Calculated properties

## CoGaNa$_2$O$_4$ [C2/m, monoclinic]
DFT-PBEsol results
calculated bandgap energy: 1.1 eV

## Al$_2$GeMn$_2$Pb [P4mm, tetragonal]
DFT-PBE results
remark: doubtful: it includes the strain energy of another functional's geometry
E$_{form}$: 0.1 eV atom⁻¹

## Ti3CN2 [Immm], (001) surface, 18.0 Å film
DFT-PBE results
remark: doubtful: it includes the strain energy of another functional's geometry
surface formation energy: 2.6 J/m²

## C$_3$Ta$_2$V(110) surface [I4/mmm, tetragonal], 8.8 Å film
DFT-PBE results
surface formation energy: 1.4 J/m²

## Ba$_6$BiN$_2$Sb [P-6m2, hexagonal]
vdW-DF-C09 results
orientationally averaged effective hole mass (harmonic average): 0.197 m₀
shear modulus (VRH average): 15.48 GPa
VRH-averaged elastic modulus E: 40.25 GPa
highest Γ-point phonon frequency of the simulation cell: 451.4 cm-1
VRH Poisson's ratio: 0.300

## ordered Sn$_{0.25}$Ge$_{0.75}$ [P-6m2, hexagonal], In$_\text{Sn}$ defect, 25% In
DFT-r2SCAN results
calculated energy separation between the highest filled and lowest empty states: 0.000 eV

## Pt5NiSi3 [Amm2], (010) surface, 22.5 Å film
DFT-PBE results
workfunction: 5.2 eV

## Bi$_2$Hf$_3$W$_3$ [R32, rhombohedral]
DFT-PBE results
volume: 20 Å³ per atom

## 15R-zinc sulfide, Bi$_\text{S}$ defect (site 4 of 5), 1 in 20
r2SCAN+rVV10 results
remark: doubtful: the moment doesn't fit the electron count, so bands are partly filled on this k-mesh
cell spin magnetic moment: 0.778 μB
largest local magnetic moment (spin contribution): 0.137 μB

## rubidium trisulfide (Rb$_2$S$_3$) [Cmc2$_1$, orthorhombic], (100) face, 3.8 Å film
DFT-PBE results
surface formation energy: 0.2 J/m²

## Al$_2$CdO$_6$Sn [P-3m1, trigonal], V$_\text{O}$ (q = 0) defect (next to 1 Al), 30-atom cell
r2SCAN+D3(BJ) results
calculated largest energy gap near the Fermi level: 0.749 eV
calculated energy separation between the highest filled and lowest empty states: 0.749 eV

## ordered InGa$_{0.5}$Al$_{0.5}$S$_3$ [R3, rhombohedral]
PBE+D4+SOC results
calculated bandgap energy: 1.0 eV